adsorbed Au monomer on compressively strained Cu(100) (1.5%, biaxial) by transition-state theory on r2SCAN+rVV10 (remark: not checked against measurements) => surface-diffusion hop rate per path, lowest-barrier direction, 25 °C 500 s⁻¹, surface-diffusion hop rate per path, lowest-barrier direction, 100 °C 42000 s⁻¹, surface-diffusion hop rate per path, lowest-barrier direction, 250 °C 6.7e+06 s⁻¹, surface-diffusion hop rate per path, lowest-barrier direction, 400 °C 1.1e+08 s⁻¹
Al adatom (single) on Al(111), top layer Al_3Cr in composition by transition-state theory on r2SCAN+rVV10 with PBEsol's prefactor (remark: not checked against measurements; the added element's arrangement is assumed; only a scale, as the barrier is under 3 kT) => surface-diffusion hop rate per path, lowest-barrier direction, 250 °C 5.1e+10 s⁻¹, surface-diffusion hop rate per path, lowest-barrier direction, 400 °C 9.7e+10 s⁻¹
isolated Co adatom on Ru(0001) whose top layer contains Zn at a fraction of 1/4 by transition-state theory on RPBE with PBEsol's prefactor (remark: not checked against measurements; the added element's arrangement is assumed) => surface-diffusion hop rate per path, lowest-barrier direction, 25 °C 0.069 s⁻¹, surface-diffusion hop rate per path, lowest-barrier direction, 100 °C 40 s⁻¹, surface-diffusion hop rate per path, lowest-barrier direction, 250 °C 56000 s⁻¹, surface-diffusion hop rate per path, lowest-barrier direction, 400 °C 3.1e+06 s⁻¹
a single Y adatom on Rh(111) by transition-state theory on RPBE with PBEsol's prefactor (remark: the same calculation in r2SCAN+rVV10 missed its lab check on barriers; only a scale, as the barrier is under 3 kT) => surface-diffusion hop rate per path, lowest-barrier direction, 400 °C 1.1e+11 s⁻¹